First-principles data

Within TASK on r2SCAN geometries, R-3c α-Ga2O3 with 1.56% Ge_Ga (Ge concentration 6.5×10²⁰ cm⁻³) (periodic array of neutral dopants, at the undoped r2SCAN lattice, no spin-orbit coupling) (remark: the same calculation in HSE06 missed its lab check) is found to have a c-axis optical effective mass of the undoped host at the same electron density in the rigid-band approximation of 0.401 m₀ and a rigid-band optical mass m*_opt perpendicular to c of the undoped crystal at matched electron density of 0.382 m₀.
A Rh_Ga center in hexagonal gallium(III) nitride (charge 0, spin 1, about C3v symmetry, nucleus: Ga with 4 N at 1.94 to 1.96 Å, 3.15 Å from the atom with the most spin, mean of 3 alike) was studied in r2SCAN on HSE06 geometries (remark: the isotropic part lacks core polarization; in a test radical the isotropic part was over 25% off the all-electron value), where its gallium-69 contact hyperfine constant equals -14.1 MHz and its ⁶⁹Ga anisotropic hyperfine parameter b (A∥ = a + 2b) equals 0.69 MHz.
A Ru_Ti center in rutile titania (net spin 1 μB at charge +3 and 2 μB at charge +2) was studied in DD-r2SCAN (remark: depends on the cell's size; such values missed their lab check), where its effective phonon energy ħΩ in charge state +3, along the +3/+2 configuration coordinate equals 33 meV, its ΔE_rel at q = +2, initial geometry q = +3 equals 0.77 eV, its Huang–Rhys S of the final charge state +2 after a vertical transition at the geometry of charge state +3 equals 17, its effective phonon energy ħΩ in charge state +2, along the +3/+2 configuration coordinate equals 36 meV and its PL FWHM (0 K, electron capture, initial charge +3) equals 0.46 eV.
Within optB88-vdW on rev-vdW-DF2 geometries, an ordered monolayer of the alcohol C12H26O (R-OH → RO* + ½ H2, R = dodecyl) on bare NiAl(110) (4.33 molecules per nm², 1 per cell) (remark: not checked against measurements) is found to have an average reaction energy per adsorbate (uncoated surface and gas as reference, negative = favourable) of -2.40 eV.
Within rev-vdW-DF2, HF on Si-terminated tetragonal WSi2(112) with 16.9 preadsorbed F atoms per nm² (1.24 nm² cell) (remark: the surface itself rearranges; the layer has a lower arrangement that the search missed; may include a further rebuilding of the surface) is found to have a net charge of the adsorbed species by Bader analysis of 0.00 e, a work function shift upon adsorption of 0.04 eV and a harmonic ν_max of the adsorbate of 3858 cm^-1.
one Pb atom on free-standing monolayer h-BN with a four-atom hole (one N and its three neighbours) whose 6 rim atoms each carry one H was studied in RPBE on r2SCAN+rVV10 geometries (remark: not checked against measurements; assumes that the spin changes freely), where its activation energy for penetration of the sheet from the site where it lands equals 2.19 eV.
Within HSE06 on r2SCAN geometries, an In atom (bonded to 6 O; 3.46 Å from the defect) at interstitial H (charge -1; as a hydroxyl; nearest metals Zn at 2.4 Å, Zn at 2.7 Å, In at 2.7 Å, In at 2.9 Å and In at 2.9 Å) in amorphous mixed oxide of indium, gallium and zinc in the atomic proportions 3:1:1 (remark: such values missed their lab check, which had only other elements; a learned potential made the glass; metals trap two of the electrons, and in HSE06 such forms are almost never as stable as charge +1; includes a lasting rearrangement of the glass) is found to have a C_Q (e²qQ/h) of ¹¹⁵In of 192 MHz.
An Ag_i center in ferroelectric lithium tantalate was studied in HSE06 hybrid DFT, where its shortest Ag–O bond length, q = +5 equals 1.97 Å.